First-principles data

At the derived from HSE06 and from r2SCAN's bands fitted to HSE06's (with spin-orbit coupling) level, Li2MgS4Si (Pmn2_1, No. 31) shows a theoretical band gap with spin-orbit coupling of 4.49 eV.